When an O atom (neighbours Ga at 1.85 Å (which has 4 O), Zn at 1.87 Å (3 O), In at 2.27 Å (6 O), In at 2.39 Å (6 O); 3.02 Å from the defect) at an O vacancy (charge 0; the missing O was bonded to 2 Ga and 1 Zn; nearest metals Ga at 1.6 Å, Ga at 1.6 Å, Zn at 2.0 Å, Zn at 3.8 Å and In at 3.8 Å) in am-InGaZnO4 (broadened by 1 eV, energy scale aligned to the experimental peak of ZnO) is calculated with r²SCAN with half a core hole (remark: not checked against measurements; a learned potential made the glass), the peak cross-section of the O K-edge absorption (1st of 4 peaks) is 1.08 Mb, the peak cross-section of the O K-edge absorption (2nd of 4 peaks) is 0.98 Mb, the peak cross-section of the O K-edge absorption (3rd of 4 peaks) is 0.43 Mb and the peak cross-section of the O K-edge absorption (4th of 4 peaks) is 0.44 Mb.